compound; space group; system; theory; remark; result
OsReBaB₂; I4̄m2; -; Meep, on r²SCAN; -; "wire-grid extinction ratio at 248 nm 36.9 dB; wire-grid transmittance at 248 nm 44 %"
ordered LiIn₀.₁₂₅Ga₀.₈₇₅Te₂; P4̄; -; Meep, on r²SCAN+rVV10 with the gap of HSE06; a lower bound; wire-grid extinction ratio at 248 nm 66.1 dB
Bi₂Y₃Ca₃Te₄; P3̄m1; -; Meep, on r²SCAN; -; "wire-grid extinction ratio at 248 nm 35.8 dB; wire-grid transmittance at 248 nm 43 %"
Mo₃Bi₁₀O₂₄; C2; -; Meep, on r²SCAN with the gap of HSE06; -; "wire-grid extinction ratio at 248 nm 15.9 dB; wire-grid transmittance at 248 nm 55 %"
Bi₂CdPt₂Th; I4̄2d; -; Meep, on r²SCAN+rVV10; -; "wire-grid extinction ratio at 248 nm 32.2 dB; wire-grid transmittance at 248 nm 46 %"
Nb₂Bi₃LaPbO₁₁Te; C2/m; -; Meep, on r²SCAN; -; "wire-grid extinction ratio at 248 nm 38.0 dB; wire-grid transmittance at 248 nm 44 %"
NaInTe2; I-42d; -; Meep, on r²SCAN+rVV10 with the gap of HSE06; -; "wire-grid extinction ratio at 248 nm 47.1 dB; wire-grid transmittance at 248 nm 42 %"
IrMo₂B₃; Cmcm; gap: HSE06, wavelength: 248, period: 100, width: 30, height: 150; Meep, on r²SCAN+rVV10; -; "wire-grid extinction ratio at 248 nm 39.9 dB; wire-grid transmittance at 248 nm 41 %"
Al₃Re₅; P4/mmm; -; Meep, on r²SCAN; -; "wire-grid extinction ratio at 248 nm 33.4 dB; wire-grid transmittance at 248 nm 48 %"
PbLi₄Te₃; R3̄m; -; Meep, on r²SCAN+rVV10 with the gap of HSE06; -; "wire-grid extinction ratio at 248 nm 20.3 dB; wire-grid transmittance at 248 nm 44 %"
Ag₂SrSiSe₄; I4̄2m; -; Meep, on r²SCAN with the gap of HSE06; -; "wire-grid extinction ratio at 248 nm 41.4 dB; wire-grid transmittance at 248 nm 42 %"
MoHfLi₂O₆; R3; -; Meep, on r²SCAN+U with the gap of HSE06; -; "wire-grid extinction ratio at 248 nm 49.6 dB; wire-grid transmittance at 248 nm 41 %"